Simulation summary

r²SCAN+rVV10 predicts that the reaction PH3(g) → PH2* + H* (dissociative adsorption) at two bonded surface atoms (bare Ge and bare Ge) on H/Ge(110) surface, H-covered everywhere but the reaction site (lateral cell area of 1.36 nm²) has a P-Ge distance at the transition state (a bond that the reaction forms) of 2.34 Å, a H-Ge distance at the transition state (a bond that the reaction forms) of 1.94 Å, a P-H distance at the transition state (a bond that the reaction breaks) of 1.67 Å and a lower bound on the transition state's imaginary frequency of 895 cm-1.